Calculated properties

Compound  System  Method  Remark  Result
SiO2 on Si0.75Ge0.25(110) strained to Si  Si dangling bond (backed by three Si, a centre of the Pb family) near the interface, 0.9 Å into the Si0.75Ge0.25 from interface 1, total charge 0, reaction: Si• + H2 → Si-H + H  r²SCAN  one path at one site in one model; the released atom ends up bonded, not free; the same calculation in HSE06 missed its lab check  relative energy of the transition state (zero: separated neutral dangling bond and H2 gas molecule) 1.06 eV; reaction energy for infinitely separated reactants and products 1.23 eV
near-interface N dangling bond with two Si back bonds for Si3N4 on polar-oriented GaN  3.3 Å into the amorphous Si3N4 from interface 2, the N face, (000-1), of GaN against Si3N4, total charge 0, reaction: N• + H2 → N-H + H  r2SCAN+rVV10  one path at one site in one model; the released atom ends up bonded, not free; more than one step, with one saddle converged; not checked against measurements  relative energy of the transition state (zero: separated neutral dangling bond and H2 gas molecule) 0.55 eV
undercoordinated Si atom with three O neighbours near the interface in model 2 of SiO2 on Si(001)  2.6 Å into the amorphous SiO2 from interface 1, total charge 0, reaction: Si• + H2 → Si-H + H  RPBE  one path at one site in one model; the same calculation in HSE06 missed its lab check  relative energy of the transition state (zero: separated neutral dangling bond and H2 gas molecule) 1.04 eV; reaction energy for infinitely separated reactants and products 0.54 eV
N dangling bond bonded to two Ga and one Al, close to the interface of Si3N4 on polar Al0.25Ga0.75N faces  0.9 Å into the Al0.25Ga0.75N from interface 2, the N face, (000-1), of Al0.25Ga0.75N against Si3N4, total charge 0, reaction: N• + H2 → N-H + H  HISS  one path at one site in one model; the released atom ends up bonded, not free; an end point may not be fully relaxed; more than one step, with one saddle converged; not checked against measurements  relative energy of the transition state (zero: separated neutral dangling bond and H2 gas molecule) 0.47 eV
carbon dangling bond with three silicon back bonds near the interface between SiO2 and the polar surfaces of 4H-SiC  0.8 Å into the 4H-SiC from interface 2, the C face, (000-1), of 4H-SiC against SiO2, total charge 0, reaction: C• + H2 → C-H + H  r2SCAN+rVV10  one path at one site in one model; the H2 is bound to the site; the released atom ends up bonded, not free; the same calculation in HSE06 missed its lab check  relative energy of the transition state (zero: separated neutral dangling bond and H2 gas molecule) 0.99 eV; final-state energy relative to the isolated neutral dangling bond and gas-phase H2 0.09 eV; reaction energy for infinitely separated reactants and products 0.35 eV
Ge dangling bond with three Ge back-bonds in the near-interface region of Ge(001) covered by GeO2  1.5 Å into the Ge from interface 2, total charge 0, reaction: Ge• + H2 → Ge-H + H  HISS  one path at one site in one model; the released atom ends up bonded, not free; more than one step, with one saddle converged; not checked against measurements  relative energy of the transition state (zero: separated neutral dangling bond and H2 gas molecule) 1.80 eV